First-principles data

an O vacancy with added H near the interface of amorphous Al2O3 on amorphous InGa3Zn2O8, 1.1 Å into the amorphous InGa3Zn2O8 from interface 1 / HSE06 (remark: one site in one model; a lower structure may be missing; the passivant doesn't stay bonded at the defect; includes a wider rearrangement of the stack; not checked against measurements) / dissociation energy for release of a free H atom, defect charge q = +2 in both initial and final states 1.72 eV